Computed values

AuPdIn2 (P3m1)
functional: DFT (PBEsol)
mean density of states in a window of roughly ±0.2 eV centred on EF: 0.399 states/eV per atom

CrGa2Bi2 (Ibam, no. 72)
functional: DFT (PBEsol)
magnetic moment per atom: 0.4 Bohr magnetons per atom